Simulation summary

r2SCAN meta-GGA gives a (110) film of WTa₃ (thickness t ≈ 9 Å) a DOS near E_F (about ±0.2 eV) of 1.014 states/eV per atom.
PBEsol+DMFT predicts that the (100) surface of LaTiGe (P4/nmm) (6.2 Å film) has a highest long-lived on-site d-electron moment in the paramagnetic (PM) phase of 0.294 Bohr magnetons, a maximum instantaneous local moment of a d shell of 1.661 Bohr magnetons and a quasiparticle mass enhancement of 1.123.
DFT (PBEsol) predicts that a neutral lanthanum vacancy (VLa) in orthorhombic GaNi₂La₂ (Cmmm) (calculated in a cell of 30 atoms) has a DOS near E_F (about ±0.4 eV) of 0.769 states/eV per atom.
DFT (PBEsol) predicts that rhombohedral PdRh₂Ru (11-20) (R-3m) (4.0 Å thin film) has a workfunction of 4.58 eV.
DFT-LDA gives nitrogen on the oxygen site (NO) (site 2 of 3) in triclinic TaLiO₃ (P-1) (1 out of 18) a total spin magnetic moment of the cell of 1 Bohr magnetons and a maximum site-projected spin moment of 0.667 Bohr magnetons.
HSE06 hybrid DFT gives the (010) surface of Sc6ZnSe5 (C2/m) (11.4 Å film) a computed band gap of 0.00 eV.
rVV10 gives Hf substituting for Zr (site 2 of 3) in Zr3S2Te4 (P3m1) (1 in 12) a substitutional energy of 0.25 eV.
HSE06 hybrid DFT gives rhombohedral Au₃Pt (R-3m) (remark: doubtful: it includes the strain energy of another functional's geometry) a formation energy from the elements of 0.00 eV atom⁻¹.